First-principles data

We ran DFT-r2SCAN on ScPd₄Ag in C2/m, no. 12 and found that its interband contribution to ε2 at 0.5 eV is 45, its interband contribution to ε2 at 0.75 eV is 28, its interband contribution to ε2 at 1 eV is 27, its interband contribution to ε2 at 1.25 eV is 25, its interband contribution to ε2 at 1.5 eV is 24 and its interband contribution to ε2 at 2 eV is 26.
When BaAu₆Ge₂ in P4/mmm, no. 123 is calculated with DFT-r2SCAN, the interband contribution to ε2 at 0.5 eV is 41, the interband contribution to ε2 at 0.75 eV is 42, the interband contribution to ε2 at 1 eV is 33, the interband contribution to ε2 at 1.25 eV is 32, the interband contribution to ε2 at 1.5 eV is 26 and the interband contribution to ε2 at 2 eV is 21.
When Sr3Ca3Ag4 in Amm2 is calculated with DFT-r2SCAN, the interband contribution to ε2 at 3 eV is 2.9 and the interband contribution to ε2 at 5 eV is 2.2.
We ran DFT-r2SCAN on Pt₂InSi₂ in C2/m, no. 12 and found that its interband contribution to ε2 at 0.5 eV is 17, its interband contribution to ε2 at 0.75 eV is 24, its interband contribution to ε2 at 1 eV is 18, its interband contribution to ε2 at 1.25 eV is 16, its interband contribution to ε2 at 1.5 eV is 15 and its interband contribution to ε2 at 2 eV is 19.
When Pt₁₄CuGe in Cmmm, no. 65 is calculated with DFT-r2SCAN, the interband contribution to ε2 at 3 eV is 11 and the interband contribution to ε2 at 5 eV is 5.9.
When La₆RhIr₂Au in R3, no. 146 is calculated with DFT-r2SCAN, the interband contribution to ε2 at 3 eV is 14 and the interband contribution to ε2 at 5 eV is 7.2.
We ran DFT-r2SCAN on RuIr₅B₄ in C2/m, no. 12 and found that its interband contribution to ε2 at 3 eV is 14 and its interband contribution to ε2 at 5 eV is 11.
When Sc₃Mg₂Al in P4/mmm, no. 123 is calculated with DFT-r2SCAN, the interband contribution to ε2 at 0.5 eV is 50, the interband contribution to ε2 at 0.75 eV is 26, the interband contribution to ε2 at 1 eV is 30, the interband contribution to ε2 at 1.25 eV is 35, the interband contribution to ε2 at 1.5 eV is 26 and the interband contribution to ε2 at 2 eV is 19.
We ran DFT-r2SCAN on AgAuSn₂ in P2₁/m, no. 11 and found that its interband contribution to ε2 at 3 eV is 11 and its interband contribution to ε2 at 5 eV is 4.3.
We ran DFT-r2SCAN on YMgPtAg in F-43m and found that its interband contribution to ε2 at 3 eV is 6.4 and its interband contribution to ε2 at 5 eV is 5.0.
We ran DFT-r2SCAN on ScPdPtAg in Pmmm, no. 47 and found that its interband contribution to ε2 at 0.5 eV is 6.1, its interband contribution to ε2 at 0.75 eV is 18, its interband contribution to ε2 at 1 eV is 25, its interband contribution to ε2 at 1.25 eV is 34, its interband contribution to ε2 at 1.5 eV is 39 and its interband contribution to ε2 at 2 eV is 37.
When Ca2PtCu3Ge4 in P-4m2 is calculated with DFT-r2SCAN, the interband contribution to ε2 at 0.5 eV is 52, the interband contribution to ε2 at 0.75 eV is 46, the interband contribution to ε2 at 1 eV is 29, the interband contribution to ε2 at 1.25 eV is 29, the interband contribution to ε2 at 1.5 eV is 19 and the interband contribution to ε2 at 2 eV is 9.1.
When TlCuSe2 in I-42d is calculated with DFT-r2SCAN, the interband contribution to ε2 at 3 eV is 3.5 and the interband contribution to ε2 at 5 eV is 6.3.
When BaMg4Au2 in P42/mnm is calculated with DFT-r2SCAN, the interband contribution to ε2 at 3 eV is 6.8 and the interband contribution to ε2 at 5 eV is 3.3.
We ran DFT-r2SCAN on LaNiAl₄Ge₂ in R3̄m, no. 166 and found that its interband contribution to ε2 at 0.5 eV is 29, its interband contribution to ε2 at 0.75 eV is 28, its interband contribution to ε2 at 1 eV is 20, its interband contribution to ε2 at 1.25 eV is 15, its interband contribution to ε2 at 1.5 eV is 16 and its interband contribution to ε2 at 2 eV is 21.
When Ta₁₀W in C2/m, no. 12 is calculated with DFT-r2SCAN, the interband contribution to ε2 at 3 eV is 16 and the interband contribution to ε2 at 5 eV is 15.
We ran DFT-r2SCAN on In₅Sn₆ in C2/m, no. 12 and found that its interband contribution to ε2 at 3 eV is 9.9 and its interband contribution to ε2 at 5 eV is 2.2.
We ran DFT-r2SCAN on Nb6MnGa in Pm-3 and found that its interband contribution to ε2 at 3 eV is 17 and its interband contribution to ε2 at 5 eV is 11.
We ran DFT-r2SCAN on Rh₅GaAl₄ in P4/mmm, no. 123 and found that its interband contribution to ε2 at 3 eV is 12 and its interband contribution to ε2 at 5 eV is 4.9.
When Y₂AuGa in Amm2, no. 38 is calculated with DFT-r2SCAN, the interband contribution to ε2 at 3 eV is 6.2 and the interband contribution to ε2 at 5 eV is 7.9.
We ran DFT-r2SCAN on Ti₂PdCu in I4/mmm, no. 139 and found that its interband contribution to ε2 at 0.5 eV is 78, its interband contribution to ε2 at 0.75 eV is 41, its interband contribution to ε2 at 1 eV is 31, its interband contribution to ε2 at 1.25 eV is 25, its interband contribution to ε2 at 1.5 eV is 19 and its interband contribution to ε2 at 2 eV is 13.
We ran DFT-r2SCAN on YPd4Si2 in P42/mnm and found that its interband contribution to ε2 at 0.5 eV is 67, its interband contribution to ε2 at 0.75 eV is 54, its interband contribution to ε2 at 1 eV is 36, its interband contribution to ε2 at 1.25 eV is 26, its interband contribution to ε2 at 1.5 eV is 28 and its interband contribution to ε2 at 2 eV is 13.
When Y2N in P-3m1 is calculated with r²SCAN+rVV10, the interband contribution to ε2 at 0.5 eV is 19, the interband contribution to ε2 at 0.75 eV is 20, the interband contribution to ε2 at 1 eV is 16, the interband contribution to ε2 at 1.25 eV is 14, the interband contribution to ε2 at 1.5 eV is 12 and the interband contribution to ε2 at 2 eV is 4.3.
We ran DFT-r2SCAN on Sr₃Mg₇Au₄ in C2/m, no. 12 and found that its interband contribution to ε2 at 3 eV is 4.4 and its interband contribution to ε2 at 5 eV is 3.5.
We ran r²SCAN+rVV10 on Sc₅SnBi₄ in I4/m, no. 87 and found that its interband contribution to ε2 at 3 eV is 15 and its interband contribution to ε2 at 5 eV is 8.1.
We ran r²SCAN+rVV10 on IrPdBi₆ in R3̄, no. 148 and found that its interband contribution to ε2 at 0.5 eV is 116, its interband contribution to ε2 at 0.75 eV is 92, its interband contribution to ε2 at 1 eV is 72, its interband contribution to ε2 at 1.25 eV is 49, its interband contribution to ε2 at 1.5 eV is 41 and its interband contribution to ε2 at 2 eV is 23.
We ran DFT-r2SCAN on Ga₃Al₇ in C2/m, no. 12 and found that its interband contribution to ε2 at 0.5 eV is 167, its interband contribution to ε2 at 0.75 eV is 65, its interband contribution to ε2 at 1 eV is 36, its interband contribution to ε2 at 1.25 eV is 29, its interband contribution to ε2 at 1.5 eV is 50 and its interband contribution to ε2 at 2 eV is 24.
When Pd₅Ga in C2/m, no. 12 is calculated with DFT-r2SCAN, the interband contribution to ε2 at 3 eV is 11 and the interband contribution to ε2 at 5 eV is 5.8.
We ran DFT-r2SCAN on LaMg₉Zn₂ in I4₁/amd, no. 141 and found that its interband contribution to ε2 at 3 eV is 11 and its interband contribution to ε2 at 5 eV is 1.8.
When Sr₂Au₄ZnGa₃ in P4̄m2, no. 115 is calculated with DFT-r2SCAN, the interband contribution to ε2 at 3 eV is 5.8 and the interband contribution to ε2 at 5 eV is 6.1.
We ran DFT-r2SCAN on PdGa₂ in Fm3̄m, no. 225 and found that its interband contribution to ε2 at 0.5 eV is 30, its interband contribution to ε2 at 0.75 eV is 23, its interband contribution to ε2 at 1 eV is 22, its interband contribution to ε2 at 1.25 eV is 13, its interband contribution to ε2 at 1.5 eV is 8.1 and its interband contribution to ε2 at 2 eV is 6.5.
When Y4Ga2O in I4/mmm is calculated with DFT-r2SCAN, the interband contribution to ε2 at 3 eV is 8.3 and the interband contribution to ε2 at 5 eV is 6.4.